DFT results

Calculations on RaAt2 [Fm-3m] with r²SCAN+rVV10 shifted to the HSE06 gap yield an onset of direct absorption at 10 per μm of 4.42 eV, a direct absorption at 589 nm of 0.00 per μm and an efficiency of an ideal solar cell 0.5 μm thick by direct absorption of 0.3 %.

With r²SCAN shifted to the HSE06 gap, we obtain for the francium sodium europium fluoride Fr2NaEuF6 [Fm-3m] an onset of direct absorption at 10 per μm of 8.29 eV, a direct absorption at 589 nm of 0.00 per μm and an efficiency of an ideal solar cell 0.5 μm thick by direct absorption of 0.0 %.

Calculations on Rb2KCoH6 [Fm-3m] with r²SCAN shifted to the HSE06 gap yield an onset of direct absorption at 10 per μm of 6.24 eV, a direct absorption at 589 nm of 0.00 per μm and an efficiency of an ideal solar cell 0.5 μm thick by direct absorption of 0.0 %.

With r²SCAN shifted to the HSE06 gap, we obtain for the barium terbium tantalum oxide Ba2TbTaO6 [Fm-3m] an onset of direct absorption at 10 per μm of 5.44 eV, a direct absorption at 589 nm of 0.00 per μm and an efficiency of an ideal solar cell 0.5 μm thick by direct absorption of 0.0 %.

With r²SCAN+U shifted to the HSE06 gap, we obtain for Sr3NiRhO6 [R-3c] an onset of direct absorption at 10 per μm of 1.55 eV and an efficiency of an ideal solar cell 0.5 μm thick by direct absorption of 23.8 %.

Calculations on the thallium silver zirconium selenide TlAg3ZrSe4 [P-43m] with r²SCAN+rVV10 shifted to the HSE06 gap yield an onset of direct absorption at 10 per μm of 3.32 eV, a direct absorption at 589 nm of 0.00 per μm and an efficiency of an ideal solar cell 0.5 μm thick by direct absorption of 2.5 %.

Calculations on the potassium sodium vanadium chloride K2NaVCl6 [Fm-3m] with r²SCAN+U+rVV10 shifted to the HSE06 gap yield an onset of direct absorption at 10 per μm of 4.33 eV, a direct absorption at 589 nm of 0.00 per μm and an efficiency of an ideal solar cell 0.5 μm thick by direct absorption of 0.9 %.

Calculations on the potassium neptunium tantalum oxide K4NpTa3O12 [Im-3m] with r²SCAN shifted to the HSE06 gap yield an onset of direct absorption at 10 per μm of 4.63 eV, a direct absorption at 589 nm of 0.00 per μm and an efficiency of an ideal solar cell 0.5 μm thick by direct absorption of 4.2 %.

With r²SCAN shifted to the HSE06 gap, we obtain for Ba2ScAsO6 [Fm-3m] an onset of direct absorption at 10 per μm of 5.85 eV, a direct absorption at 589 nm of 0.00 per μm and an efficiency of an ideal solar cell 0.5 μm thick by direct absorption of 0.0 %.

Calculations on Fr2RbAsF6 [Fm-3m] with r²SCAN shifted to the HSE06 gap yield an onset of direct absorption at 10 per μm of 5.94 eV, a direct absorption at 589 nm of 0.00 per μm and an efficiency of an ideal solar cell 0.5 μm thick by direct absorption of 0.0 %.

Calculations on the yttrium zirconium oxide Y3ZrO6 [R-3] with r²SCAN shifted to the HSE06 gap yield an onset of direct absorption at 10 per μm of 1.10 eV and an efficiency of an ideal solar cell 0.5 μm thick by direct absorption of 7.5 %.

With r²SCAN+rVV10 shifted to the HSE06 gap, we obtain for the thallium copper bromide TlCuBr5 [C2/c] an onset of direct absorption at 10 per μm of 1.69 eV and an efficiency of an ideal solar cell 0.5 μm thick by direct absorption of 23.4 %.